First-principles data

formula & method & remark & result \\
\hline
Ru_S defect in a free-standing 2H-MoS2 monolayer & HSE06 hybrid DFT & a hybrid suits the metal reservoir poorly; a lower bound, as the guest's own compounds aren't counted; not checked against measurements & formation energy when neutral (Mo-rich, with Ru from hcp Ru) 2.72 eV; formation energy when neutral (S-rich, with Ru from hcp Ru) 4.18 eV \\
freestanding 2H-phase WS2 monolayer with one S atom replaced by Cl under 2% in-plane biaxial compression & r²SCAN+rVV10 & not checked against measurements & formation energy when neutral (from Cl2 gas and α-S) 1.51 eV \\
Ru_Se defect in a free-standing 2H-WSe2 monolayer & rev-vdW-DF2 & not checked against measurements & formation energy when neutral (from hcp Ru and solid Se) 4.70 eV \\
Mn on Mo's site in free-standing monolayer 2H-MoSe2 & rev-vdW-DF2 & its spin or shape changed in this method; a lower bound, as the guest's own compounds aren't counted; not checked against measurements & formation energy when neutral (Mo-rich, with Mn from α-Mn) 1.61 eV; formation energy when neutral (Se-rich, with Mn from α-Mn) -0.24 eV \\
Sn_Te defect in a free-standing 2H-MoTe2 monolayer & rev-vdW-DF2 & not checked against measurements & formation energy when neutral (from α-Sn and solid Te) 1.98 eV \\
B-for-In substitution in a freestanding monolayer of InSe & rev-vdW-DF2 & not checked against measurements & formation energy when neutral (from α-B and solid In) 1.70 eV \\
Ti adatom, S side, on free-standing monolayer Janus 2H-MoSSe & r²SCAN+rVV10 & not checked against measurements & formation energy when neutral (from hcp Ti) 1.68 eV \\
Si_B defect in a freestanding h-BN monolayer & rev-vdW-DF2 & depends on the cell's size; a lower bound, as the guest's own compounds aren't counted; not checked against measurements & formation energy when neutral (B-rich, with Si from diamond-structure Si) 3.01 eV; formation energy when neutral (N-rich, with Si from diamond-structure Si) 0.46 eV \\